Calculated properties

Crystal & Space group & Case & Theory & Calculated smallest valence-to-conduction band gap at the same k-point [eV] \\
\hline
Ag$_{2}$PbSnSe$_{4}$ & I-4, No. 82 & [110], [001] shear strain component = +1.12% & HSE06@PBE & 1.687 \\
ScInAl2O6 & R3 & - & HSE06 & 5.303 \\
InSbTe$_{3}$ & Cm, No. 8 & 0.5 GPa & r2SCAN & 0.752 \\
ordered NaCl$_{0.5}$Br$_{0.5}$ & P4/mmm, No. 123 & - & revPBE & 3.620 \\
HfSSe & C2/m, No. 12 & - & GW (G₀W₀@PBE) & 1.117 \\
InYAl$_{2}$N$_{4}$ & Pmm2, No. 25 & at the lattice parameters of InScAl$_{2}$N$_{4}$ & PBE0 & 2.678 \\
ordered Hf$_{0.5}$Zr$_{0.5}$O$_{2}$ & R-3m, No. 166 & - & HSE06 & 5.212 \\
Al2Ga2PSb3 & Amm2 & - & HSE06@PBE & 0.791 \\